DFT results

Crystal & Space group & System & Functional & Result & observed \\
\hline
BaO₄S & Pnma & at 300 K & r2SCAN & lattice component of thermal conductivity (κl) 1.1 W/m·K; isotopically pure lattice thermal conductivity 1.1 W/m·K; polycrystalline lattice thermal conductivity (100 nm grain size) 0.98 W/m·K; phonon thermal diffusivity 0.56 mm²/s; heat-capacity-weighted anharmonic phonon linewidth as a percentage of frequency 4.0 & thermal conductivity = 1.33 W/(m K) (barite, polycrystal, 298 K) \\
IrSnTi & F4̄3m & - & r2SCAN & Curie point temperature 305 K; mean-field estimate of the ordering temperature 414 K; Weiss temperature 414 K & - \\
Cl₆KRe & F4̄3m & - & r2SCAN & magnon stiffness 474 meV Å²; exchange stiffness 1.7 pJ/m & - \\
Co₂MgNb₂ & P4/mbm & - & r2SCAN & Weiss temperature -301 K; width of the magnon spectrum 519 meV; maximum magnon velocity v_max 180 km/s; lowest spin-wave speed c_min 93 km/s & - \\